Simulation summary

Q: What does r²SCAN give for monoclinic Ag3NaO4 (P21/c)?
A: The net magnetic moment is 0.00 μB per atom.

Q: What does r²SCAN give for hexagonal SnNbTaC (P63/mmc)?
A: The net magnetic moment is 0.00 μB per atom.

Q: What does r2SCAN+rVV10 give for monoclinic tin sesquiselenide (C2/m)?
A: The density is 5.58 g/cm³, the energy above competing phases is 43 meV/atom, the cohesive energy is 3.42 eV/atom and the states at Fermi level is 0.14 per eV per atom.

Q: What does r2SCAN+rVV10 give for a neutral V_Se center in rhombohedral ordered CaTe0.5Se0.5 (R-3m) (Se-rich growth conditions)?
A: The formation energy is 5.25 eV.